Simulation summary

Formula	Method	Remark	Result
monolayer MoxW1−xSe2 (x = 0.25) stacked on monolayer WTeS	r2SCAN+rVV10 with HSE06 band edges	this method failed a lab check: barrier for holes	ΔE_v (WTeS relative to Mo0.25W0.75Se2) -0.672 eV
GeH on PtSTe	r2SCAN+rVV10 with HSE06 band edges	this method failed a lab check: barrier for holes	ΔE_v (PtSTe relative to GeH) 0.166 eV